Computed values

| compound | symmetry | theory | result |
|---|---|---|---|
| niobium germanide Nb19Ge5 | Pmmm, orthorhombic | r2SCAN meta-GGA | formation energy -0.29 eV/atom |
| 1T-SiTe2 | P-3m1 | r²SCAN+rVV10 | volume 27.9 Å³/atom |